First-principles data

## TiF4 adsorbed on Al-terminated γ-TiAl(110) precovered with 6.6 C2H5 per nm², surface cell area 1.37 nm²
RPBE//rev-vdW-DF2 results
remark: the same calculation in rev-vdW-DF2 missed its lab check on clean surfaces; the surface itself rearranges; the layer rearranges into a higher form than its reference, and a lower one may exist; may include a further rebuilding of the surface
E_ads (negative if bound): 1.59 eV
change in adsorption energy relative to the clean surface (positive = weaker binding): 3.09 eV

## Ru(EtCp)2 adsorbed on Al-terminated RuAl(100) precovered with 1.9 (EtCp) per nm², surface cell area 1.61 nm²
RPBE//rev-vdW-DF2 results
remark: the same calculation in rev-vdW-DF2 missed its lab check on clean surfaces; the layer has a lower arrangement that the search missed
E_ads (negative if bound): 0.50 eV
change in adsorption energy relative to the clean surface (positive = weaker binding): 0.21 eV

## SiH4(ads) on Cl-precovered Ir(111) with an Cl areal density of 7.8 × 10^14 cm⁻², surface cell area 1.03 nm²
r2SCAN+rVV10//rev-vdW-DF2 results
remark: the same calculation in rev-vdW-DF2 missed its lab check on clean surfaces; a pose with a barely broken bond is lower; an adsorbed state may be short-lived; only a state on top of the layer, and a chemisorbed one may have been missed; it may split as it lands; the search may have missed a lower arrangement of the layer
E_ads (negative if bound): -0.20 eV

## (CH3)3CNH2 adsorbed on Mo(110) precovered with 1.1 PhMe per nm², surface cell area 1.75 nm²
RPBE//rev-vdW-DF2 results
remark: the same calculation in rev-vdW-DF2 missed its lab check on clean surfaces
E_ads (negative if bound): -0.16 eV

## H2/Al-terminated Al3Ti(110) with an I precoverage of 6.4 nm⁻², surface cell area 1.4 nm²
rev-vdW-DF2 results
remark: this method missed its lab check on clean surfaces; the layer has a lower arrangement that the search missed
E_ads (negative if bound): -0.06 eV
change in adsorption energy relative to the clean surface (positive = weaker binding): 0.00 eV

## SiH3CH3 adsorbed on Si-terminated tetragonal WSi2(112) precovered with 16.9 F per nm², 1.24 nm² cell
optB88-vdW//rev-vdW-DF2 results
remark: the same calculation in rev-vdW-DF2 missed its lab check on clean surfaces; the surface itself rearranges; the layer rearranges into a lower form than its reference; the layer has a lower arrangement that the search missed; may include a further rebuilding of the surface
E_ads (negative if bound): -0.43 eV
change in adsorption energy relative to the clean surface (positive = weaker binding): -0.05 eV

## CO on Si-terminated ZrSi2(021) (cell axes c < a < b)
r2SCAN+rVV10//rev-vdW-DF2 results
remark: the same calculation in rev-vdW-DF2 missed its lab check
E_ads (negative if bound): -1.13 eV
ΔE_form with CH4, H2O and H2 gases as the energy reference: 1.94 eV

## adsorbed SiBrI3 on the Mo–Si-terminated t-MoSi2(110) surface (t = tetragonal)
optB88-vdW//rev-vdW-DF2 results
remark: the same calculation in rev-vdW-DF2 missed its lab check
E_ads (negative if bound): -3.19 eV
ΔE_form (ref. HBr(g), SiH4(g), HI(g), H2(g)): -6.01 eV

## GaMe3 adsorbed on bare anatase TiO2(001), molecular adsorbate, areal density 0.78 nm⁻²
ωB97M-V//r2SCAN+rVV10 results
remark: not checked against measurements; partly dissociated, with a bond stretched by over 18%; the real surface's reconstruction is left out; the surface is metastable, as it has a lower form; a bond of the surface opens
adsorption energy E_ads (negative = exothermic): -1.73 eV

## SiH2(NEt2)2 adsorbed on W(110), with half a layer of O in threefold hollows (2×1), molecular adsorbate, areal density 0.59 nm⁻²
vdW-DF2 results
remark: not checked against measurements; at best metastable, as a reacted form is lower in r2SCAN+rVV10
adsorption energy E_ads (negative = exothermic): -0.47 eV

## SiH2I2 adsorbed on the Ru/Si-terminated (110) facet of RuSi with CsCl-type structure at an I precoverage of 5.1 per nm², surface cell area 0.97 nm²
RPBE//rev-vdW-DF2 results
remark: the same calculation in rev-vdW-DF2 missed its lab check on clean surfaces
E_ads (negative if bound): 0.95 eV

## CoCl2 adsorbed on Al/Co-terminated CoAl(110) precovered with 5.5 C2H5 per nm², 0.91 nm² cell
rev-vdW-DF2 results
remark: this method missed its lab check on clean surfaces; the layer rearranges into a higher form than its reference, and a lower one may exist; the search may have missed a lower arrangement of the layer
E_ads (negative if bound): -1.86 eV

## H2 adsorbate on the Ti-terminated face of bare TiN(111), molecular adsorbate, areal density 1.08 nm⁻²
vdW-DF2 results
remark: the same calculation in r2SCAN+rVV10 missed its lab check; at best metastable, as a reacted form is lower in r2SCAN+rVV10
adsorption energy E_ads (negative = exothermic): -0.25 eV

## CH3 adsorbed on Ru(0001) precovered with 1.3 cod per nm², 1.59 nm² cell, cod: 1,5-cyclooctadiene
rev-vdW-DF2 results
remark: this method missed its lab check on clean surfaces
E_ads (negative if bound): -2.23 eV

## ZnEt2 adsorbed on hydroxylated MgO(111), with 13.1 bridging OH per nm², molecular adsorbate, areal density 1.09 nm⁻²
rev-vdW-DF2//r2SCAN+rVV10 results
remark: not checked against measurements
adsorption energy E_ads (negative = exothermic): -0.48 eV

## SiH2(NHtBu)2 adsorbed on Ge(100)-(2×1), with one OH and one H on each dimer, and every OH on the same side of the row, molecular adsorbate, areal density 0.39 nm⁻²
r2SCAN+rVV10 results
remark: not checked against measurements; at best metastable, as a reacted form is lower in r2SCAN+rVV10
adsorption energy E_ads (negative = exothermic): -0.98 eV

## Si(OEt)4 adsorbed on hydroxylated β-Ga2O3(010), with 5.8 terminal OH and 5.8 bridging OH per nm², coverage 0.73 per nm², intact
r2SCAN+rVV10 results
remark: not checked against measurements
adsorption energy E_ads (negative = exothermic): -1.18 eV

## iPrOH adsorbed on a free monolayer of WS2, molecular adsorbate, areal density 0.72 nm⁻²
ωB97M-V//r2SCAN+rVV10 results
remark: not checked against measurements
adsorption energy E_ads (negative = exothermic): -0.38 eV

## N2O adsorbed on a free monolayer of WSe2, coverage 0.66 per nm², intact
HSE06-D3//r2SCAN+rVV10 results
remark: not checked against measurements
adsorption energy E_ads (negative = exothermic): -0.23 eV

## POF3(ads) on Pt(111)
r2SCAN+rVV10//rev-vdW-DF2 results
remark: the same calculation in rev-vdW-DF2 missed its lab check
E_ads (negative if bound): -0.46 eV
ΔE_form (ref. H2O(g), PH3(g), HF(g), H2(g)): -2.50 eV

## CH3CHCH2 adsorbed on Al-terminated NiAl(100)
rev-vdW-DF2 results
remark: this method missed its lab check
E_ads (negative if bound): -1.70 eV
ΔEf [CH4(g)/H2(g) reference]: 1.13 eV

## adsorbed CHF3 on rutile SnO2(110) after fluorination to 4.7 terminal plus 4.7 bridging F per nm², molecular adsorbate, areal density 0.78 nm⁻²
HSE06-D3//r2SCAN+rVV10 results
remark: not checked against measurements; depends on the slab's thickness
adsorption energy E_ads (negative = exothermic): -0.27 eV

## NH3(ads) on O-precovered Rh(111) with an O areal density of 11.9 × 10^14 cm⁻², surface cell area 1.01 nm²
rev-vdW-DF2 results
remark: this method missed its lab check on clean surfaces
E_ads (negative if bound): -1.44 eV
change in adsorption energy relative to the clean surface (positive = weaker binding): -0.30 eV

## H2 on unpassivated GaN(10-10), molecular adsorbate, areal density 1.01 nm⁻²
r2SCAN+rVV10 results
remark: not checked against measurements; at best metastable, as a reacted form is lower in r2SCAN+rVV10
adsorption energy E_ads (negative = exothermic): -0.18 eV